ZnInAlTe2Se2 (P1, triclinic) / r2SCAN+rVV10 and r2SCAN / largest thickness-shear coupling k² 0.8 % / maximum effective transverse piezoelectric coefficient e31,f 0.14 C/m² / max. energy harvesting FoM 0.19 GPa
FeB2O4 (P-1, triclinic) / r2SCAN+U and HSE06 / centre of the most intense infrared absorption band 1008 cm^-1 / intensity of the strongest IR band 1839 km/mol / sum of infrared (IR) band intensities 6329 km/mol / highest longitudinal-optic (LO) polar mode frequency 1246 cm^-1
Al2SnS4 (Cccm, orthorhombic), p-type conduction / HSE06 + spin-orbit coupling / thermopower S with 1e+18 carriers/cm³ at 600 K 535 μV K⁻¹ / thermopower S with 1e+19 carriers/cm³ at 600 K 342 μV K⁻¹ / thermopower S with 1e+20 carriers/cm³ at 600 K 183 μV K⁻¹ / thermopower S with 1e+21 carriers/cm³ at 600 K 70 μV K⁻¹
Al4SbAs3 (P-43m, cubic), p-type conduction / r2SCAN + spin-orbit coupling (remark: The undoped crystal's own electrons and holes change the coefficient by 10 μV/K or more up to 10¹⁸ per cm³ at 900 K, and the second set's often at heavier doping and lower temperature too. Those values hang on the gap, and on giving electrons and holes the same relaxation time. r2SCAN usually makes a gap too narrow. HSE06 gives these bands a gap of 1.21 eV) / thermopower S with 1e+18 carriers/cm³ at 600 K 582 μV K⁻¹ / thermopower S with 1e+19 carriers/cm³ at 600 K 386 μV K⁻¹ / thermopower S with 1e+20 carriers/cm³ at 600 K 204 μV K⁻¹ / thermopower S with 1e+21 carriers/cm³ at 600 K 86 μV K⁻¹